{"compound": "BaLu₂O₃", "space_group": "P3̄m1", "method": "DFT (PBEsol)", "stiffness matrix element C33 [GPa]": 189.9, "stiffness matrix element C44 [GPa]": 82.38, "Hill-averaged Poisson ratio": 0.215, "polycrystalline longitudinal sound velocity [km s⁻¹]": 4.526, "shear sound speed (polycrystalline) [km s⁻¹]": 2.728, "Θ_D (elastic) [K]": 365.9}
{"compound": "AgTi₄SnC₂", "space_group": "P6̄m2", "method": "DFT (PBEsol)", "stiffness matrix element C33 [GPa]": 265.8, "stiffness matrix element C44 [GPa]": 54.95, "Hill-averaged Poisson ratio": 0.275, "polycrystalline longitudinal sound velocity [km s⁻¹]": 6.147, "shear sound speed (polycrystalline) [km s⁻¹]": 3.427, "Θ_D (elastic) [K]": 469.7}
{"compound": "Ti₃ZnN", "space_group": "P6₃/mmc", "method": "DFT (PBEsol)", "stiffness matrix element C33 [GPa]": 316.8, "stiffness matrix element C44 [GPa]": 63.95, "Hill-averaged Poisson ratio": 0.243, "polycrystalline longitudinal sound velocity [km s⁻¹]": 6.963, "shear sound speed (polycrystalline) [km s⁻¹]": 4.055, "Θ_D (elastic) [K]": 564.6}
{"compound": "YNi₂Zn", "space_group": "P6₃/mmc", "method": "DFT (PBEsol)", "stiffness matrix element C33 [GPa]": 123.4, "stiffness matrix element C44 [GPa]": 38.69, "Hill-averaged Poisson ratio": 0.309, "polycrystalline longitudinal sound velocity [km s⁻¹]": 4.679, "shear sound speed (polycrystalline) [km s⁻¹]": 2.461, "Θ_D (elastic) [K]": 326.7}
{"compound": "YAuCuSi2", "space_group": "I-4m2", "method": "HSE06 hybrid DFT", "stiffness matrix element C33 [GPa]": 228.9, "stiffness matrix element C44 [GPa]": 88.28, "Hill-averaged Poisson ratio": 0.255, "polycrystalline longitudinal sound velocity [km s⁻¹]": 5.269, "shear sound speed (polycrystalline) [km s⁻¹]": 3.023, "Θ_D (elastic) [K]": 388.8}
{"compound": "TlRhF6", "space_group": "R-3", "method": "DFT (PBEsol)", "stiffness matrix element C33 [GPa]": 71.67, "stiffness matrix element C44 [GPa]": 36.70, "Hill-averaged Poisson ratio": 0.267, "polycrystalline longitudinal sound velocity [km s⁻¹]": 3.102, "shear sound speed (polycrystalline) [km s⁻¹]": 1.749, "Θ_D (elastic) [K]": 241.9}
{"compound": "Sc₂PdGa₃", "space_group": "P3m1", "method": "DFT (PBEsol)", "stiffness matrix element C33 [GPa]": 77.98, "stiffness matrix element C44 [GPa]": 59.05, "Hill-averaged Poisson ratio": 0.306, "polycrystalline longitudinal sound velocity [km s⁻¹]": 4.691, "shear sound speed (polycrystalline) [km s⁻¹]": 2.479, "Θ_D (elastic) [K]": 318.4}
{"compound": "Mg3AgCu2", "space_group": "P-3m1", "method": "DFT (PBEsol)", "stiffness matrix element C33 [GPa]": 157.8, "stiffness matrix element C44 [GPa]": 30.44, "Drude ħω_p (rms average over x, y and z) [eV]": 8.404, "intraband plasma frequency ω_p (E ∥ ab) [eV]": 8.438, "intraband plasma frequency ω_p (E ∥ c) [eV]": 8.335, "direction-averaged ρλ [10⁻¹⁶ Ω m²]": 8.579}
{"compound": "Ca₃MgCu₂", "space_group": "P4/mmm", "method": "BEEF-vdW", "stiffness matrix element C33 [GPa]": 36.50, "stiffness matrix element C44 [GPa]": 15.92, "Hill-averaged Poisson ratio": 0.293, "polycrystalline longitudinal sound velocity [km s⁻¹]": 4.038, "shear sound speed (polycrystalline) [km s⁻¹]": 2.184, "Θ_D (elastic) [K]": 244.5}
{"compound": "Pb₂MgSn₂S₅", "space_group": "R3̄m", "method": "DFT (PBEsol)", "stiffness matrix element C33 [GPa]": 93.83, "stiffness matrix element C44 [GPa]": 46.87, "Hill-averaged Poisson ratio": 0.286, "polycrystalline longitudinal sound velocity [km s⁻¹]": 4.200, "shear sound speed (polycrystalline) [km s⁻¹]": 2.301, "Θ_D (elastic) [K]": 267.1}
{"compound": "TaSi₂C₃", "space_group": "P3m1", "method": "r2SCAN meta-GGA", "stiffness matrix element C33 [GPa]": 451.4, "stiffness matrix element C44 [GPa]": 69.17, "Hill-averaged Poisson ratio": 0.272, "polycrystalline longitudinal sound velocity [km s⁻¹]": 7.567, "shear sound speed (polycrystalline) [km s⁻¹]": 4.237, "Θ_D (elastic) [K]": 619.5}
{"compound": "V2PdAsS4", "space_group": "P-3m1", "method": "DFT (PBEsol)", "stiffness matrix element C33 [GPa]": 359.5, "stiffness matrix element C44 [GPa]": 20.17, "Hill-averaged Poisson ratio": 0.324, "polycrystalline longitudinal sound velocity [km s⁻¹]": 5.636, "shear sound speed (polycrystalline) [km s⁻¹]": 2.877, "Θ_D (elastic) [K]": 381.1}
{"compound": "In₄Al₂N₃Sb₃", "space_group": "P3m1", "method": "DFT (PBEsol)", "stiffness matrix element C33 [GPa]": 126.4, "stiffness matrix element C44 [GPa]": 16.10, "Hill-averaged Poisson ratio": 0.380, "polycrystalline longitudinal sound velocity [km s⁻¹]": 3.967, "shear sound speed (polycrystalline) [km s⁻¹]": 1.748, "Θ_D (elastic) [K]": 209.1}
{"compound": "Zr3NiCu2Al3", "space_group": "P-62m", "method": "DFT (PBEsol)", "stiffness matrix element C33 [GPa]": 194.5, "stiffness matrix element C44 [GPa]": 110.5, "Hill-averaged Poisson ratio": 0.266, "polycrystalline longitudinal sound velocity [km s⁻¹]": 6.189, "shear sound speed (polycrystalline) [km s⁻¹]": 3.495, "Θ_D (elastic) [K]": 459.7}
{"compound": "Ag₂ThBr₆", "space_group": "P3̄1m", "method": "rVV10", "stiffness matrix element C33 [GPa]": 28.64, "stiffness matrix element C44 [GPa]": 5.65, "Hill-averaged Poisson ratio": 0.341}
{"compound": "ordered In₀.₇₅Ga₀.₂₅Sb", "space_group": "P4̄m2", "method": "HSE06 hybrid DFT", "stiffness matrix element C33 [GPa]": 70.12, "stiffness matrix element C44 [GPa]": 32.66, "Hill-averaged Poisson ratio": 0.264, "Vickers hardness predicted by an empirical model [GPa]": 3.867, "polycrystalline longitudinal sound velocity [km s⁻¹]": 3.783, "shear sound speed (polycrystalline) [km s⁻¹]": 2.142}